[PET-MAD-S 1.6 (machine-learned potential)] TaNb2N3 [P-6m2], neutral interstitial nitrogen, 24-atom cell, from the pure elements: formation energy = 4.61 eV
[DFT (PBEsol)] IrPt [P4/mmm] (remark: doubtful: it includes the strain energy of another functional's geometry): mixing energy relative to Pt and Ir in the Fm-3m structure = 119.9 meV/atom
[BLYP] TiGeO4 [Cmmm], (010) surface, 9.8 Å film: ionization potential = 7.11 eV
[DFT (PBE)] marcasite-type FeP2, (010) surface, 11.3 Å film (remark: doubtful): EA = 5.09 eV
[DFT (PBE)] In6As5P [Cm] (remark: doubtful): elastic Debye temperature θ_D = 221.3 K
[optB88-vdW] BiSbTe3 [R-3m] (remark: doubtful: it includes the strain energy of another functional's geometry): formation energy from the elements = -0.16 eV atom⁻¹
[DFT (PBEsol)] MgAs2O6 [P42/mnm]: unit-cell parameter a = 4.455 angstrom, lattice constant c = 8.661 angstrom, ρ = 5.220 g/cc, average nearest-neighbour interatomic distance = 1.867 angstrom, smallest interatomic separation = 1.849 angstrom
[DFT (PBEsol)] Al6P2As3Sb [Cm], (010) surface, 18.2 Å film: EA = 3.85 eV
[DFT (PBEsol)] LiPt6Zn [P4/mmm], neutral platinum vacancy defect (next to 2 Li, 8 Pt and 2 Zn), 32-atom cell, from the pure elements: formation energy = 1.76 eV
[DFT (LDA)] K2PtS2 [Immm], (010) surface, 6.9 Å film: ionization potential = 4.12 eV
[r2SCAN+D3(BJ)] Li9Al4 [C2/m], (001) surface, 15.5 Å film: electronic density of states near the Fermi level (within about 0.2 eV) = 0.233 states/eV per atom
[r2SCAN+SOC] WN [P63/mmc], Ta substituting for W (site 2 of 2), 1 in 16: electronic density of states near the Fermi level (within about 0.4 eV) = 0.309 states/eV per atom